the aqueous species Sc(C5H7O2)(H2O)5²⁺ (capped trigonal prismatic, singlet, ligand bound by 2 carbonyl O; ligand, in any protonation state: acetylacetonate) was studied in ωB97M-V/SMD//B3LYP-D4 with no outer waters, where its Wiberg bond order from Sc to the ligand's carbonyl O equals 0.49, its Sc–Ow Wiberg bond index (min) equals 0.28 and its Sc–H₂O Wiberg bond order (highest value) equals 0.34.